Calculated properties

amorphous In-Ga-Zn oxide (In:Ga:Zn = 4:1:1), In atom (bonded to 6 O at 2.10 to 2.21 Å), defect-free, quenched sample 7 / HSE06 on r2SCAN geometries (remark: such values missed their lab check, which had only other elements; a learned potential made the glass) / quadrupole coupling constant C_Q of ¹¹⁵In: -108 MHz
amorphous indium-zinc oxide (1:3 In:Zn), In atom (with a share of the trapped electrons; neighbours O at 2.09, 2.14, 2.15 and 2.23 Å; nearest metal Zn at 2.81 Å; 1.99 Å from the defect) at an O vacancy with one H 2.1 Å away (charge -1; as H on metal; the missing O was bonded to 2 In and 2 Zn; the metals nearest to the vacant site are Zn at 1.7 Å, In at 2.0 Å, Zn at 2.3 Å, In at 2.6 Å and Zn at 2.6 Å) / LAK on r2SCAN geometries (remark: such values missed their lab check, which had only other elements; a learned potential made the glass; it may ionize in a larger cell; metals trap two of the electrons, and in HSE06 such forms are almost never as stable as charge +1) / quadrupole coupling constant C_Q of ¹¹⁵In: 177 MHz / EFG asymmetry parameter η: 0.29
amorphous indium-gallium oxide (1:5 In:Ga), In atom (bonded to 6 O at 2.12 to 2.30 Å), defect-free, quenched sample 8 / HSE06 on r2SCAN geometries (remark: such values missed their lab check, which had only other elements; a learned potential made the glass; the sign means little, as η is near 1) / quadrupole coupling constant C_Q of ¹¹⁵In: 201 MHz
amorphous InGaZnO_x (In/Ga/Zn molar ratio 2/1/1), In atom (bonded to 6 O; 3.82 Å from the defect) at interstitial H (charge -1; as a hydroxyl; nearest metals Ga at 2.2 Å, Zn at 2.3 Å, In at 2.4 Å, In at 3.0 Å and In at 3.0 Å) / LAK on r2SCAN geometries (remark: such values missed their lab check, which had only other elements; a learned potential made the glass; it may ionize in a larger cell; metals trap two of the electrons, and in HSE06 such forms are almost never as stable as charge +1) / quadrupole coupling constant C_Q of ¹¹⁵In: -133 MHz